Crystal & Space group & Case & Method & Remark & Surface formation energy [J m-2] \\
\hline
RbKNaSb(110) slab & F$\bar{4}$3m, cubic & 5.8 Å film & MS2 & doubtful: it includes the strain energy of another functional's geometry & 0.19 \\
Pd$_6$ZnSi(100) slab & I4/mmm, tetragonal & 10.1 Å film & vdW-DF2 & doubtful: it includes the strain energy of another functional's geometry & 0.71 \\
Sn2Ge3Se2Te3 & R3m & (11-20) surface, 6.3 Å film & DFT-HSE06 & - & 0.30 \\
CaAl2Te4 & I422 & (100) surface, 16.0 Å film & DFT-PBEsol & - & 0.19 \\
ThCr2Si2-type BaRh2As2 & I4/mmm & (101) surface, 7.7 Å film & DFT-r2SCAN & - & 0.79 \\
ScCoPdAl & F-43m & (110) surface, 4.3 Å film & mBEEF & doubtful: it includes the strain energy of another functional's geometry & 1.55 \\
RuIr$_4$Co$_3$(110) slab & P4/mmm, tetragonal & 7.5 Å film & DFT-r2SCAN & doubtful & 2.78 \\
NiAgAl$_2$(110) slab & P4/mmm, tetragonal & 8.2 Å film & DFT (LDA) & doubtful: it includes the strain energy of another functional's geometry & 1.51 \\
Rh$_2$CoSe$_6$(110) slab & C2/m, monoclinic & 14.3 Å film & MACE-MPA-0 (machine-learned potential) & - & 0.84 \\
trirutile-type lithium hexafluorogermanate(101) slab & - & 8.1 Å film & r²SCAN+rVV10 & - & 0.47 \\
FeAsSe(110) slab & P2$_1$/c, monoclinic & 11.8 Å film & MACE-MPA-0 (machine-learned potential) & - & 1.27 \\
MgNiIn(010) slab & Pnma, orthorhombic & 8.6 Å film & DFT-PBEsol & - & 1.10 \\
Sn$_2$Ge$_3$SeTe$_4$(11$\bar{2}$0) slab & R3m, rhombohedral & 8.5 Å film & DFT-PBEsol & - & 0.33 \\
ScPd$_4$Au$_3$(100) slab & I4/mmm, tetragonal & 8.2 Å film & DFT-HSE06 & doubtful: it includes the strain energy of another functional's geometry & 1.32 \\
D03 Fe$_3$Ge(110) slab & - & 4.0 Å film & DFT-HSE06 & doubtful: it includes the strain energy of another functional's geometry & 1.29 \\
ScZrGe(001) slab & P4/nmm, tetragonal & 22.5 Å film & r²SCAN+rVV10 & doubtful: it includes the strain energy of another functional's geometry & 1.15 \\
SmMnSi(100) slab & P4/nmm, tetragonal & 3.9 Å film & MACE-MPA-0 (machine-learned potential) & - & 1.35 \\
TaRhNiZn(100) slab & I$\bar{4}$m2, tetragonal & 5.8 Å film & DFT-HSE06 & doubtful: it includes the strain energy of another functional's geometry & 2.43 \\
SrCu$_2$In$_5$(010) slab & C2/m, monoclinic & 7.8 Å film & DFT-r2SCAN & - & 0.81 \\
Ir$_5$Rh$_4$(100) slab & I4/mmm, tetragonal & 16.1 Å film & DFT-HSE06 & doubtful: it includes the strain energy of another functional's geometry & 2.86 \\
YbRu$_2$Ge$_2$(100) slab & I4/mmm, tetragonal & 8.4 Å film & DFT-HSE06 & doubtful: it includes the strain energy of another functional's geometry & 1.85 \\
Ti2MoGa2 & P4/mbm & (101) surface, 12.1 Å film & DFT-r2SCAN & - & 2.18 \\
Sr$_2$Au$_2$PAs(11$\bar{2}$0) slab & P$\bar{6}$m2, hexagonal & 6.6 Å film & MACE-MPA-0 (machine-learned potential) & - & 0.76 \\
InGaAs2 & I-42d & (110) surface, 12.5 Å film & HSEsol & doubtful: it includes the strain energy of another functional's geometry & 0.68 \\